First-principles data

Hf2Ti2N3 (0 0 1) (space group C2/m, monoclinic), 10.1 Å film
functional: SevenNet-0 (machine-learned potential)
surface energy γ: 1.5 J/m^2

CdHg2Se3 (0 1 0) (space group Cc, monoclinic), 19.5 Å film
functional: LDA
remark: doubtful: it includes the strain energy of another functional's geometry
surface energy γ: 0.4 J/m^2

Ti2RuRh (1 1 0) (space group Fm-3m, cubic), 10.8 Å film
functional: vdW-DF3-opt1
remark: doubtful: it includes the strain energy of another functional's geometry
surface energy γ: 2.3 J/m^2

YMoN3 (1 0 0) (space group Ama2, orthorhombic), 11.2 Å film
functional: r²SCAN+SOC
remark: doubtful: it includes the strain energy of another functional's geometry
surface energy γ: 1.4 J/m^2

Fe4Rh5Cu (1 0 1) (space group P4/mmm, tetragonal), 8.8 Å film
functional: PET-OMat-S (machine-learned potential)
surface energy γ: 2.2 J/m^2

chalcopyrite copper gallium diselenide (1 1 0), 4.0 Å film
functional: rSCAN
remark: doubtful: it includes the strain energy of another functional's geometry
surface energy γ: 0.4 J/m^2

NaCl-type tin arsenide (1 1 0), 16.2 Å film
functional: WC
remark: doubtful: it includes the strain energy of another functional's geometry
surface energy γ: 0.6 J/m^2

Ni3Ag3Sn2 (11-20) (space group R-3m, rhombohedral), 8.7 Å film
functional: r²SCAN+rVV10
remark: doubtful: it includes the strain energy of another functional's geometry
surface energy γ: 1.3 J/m^2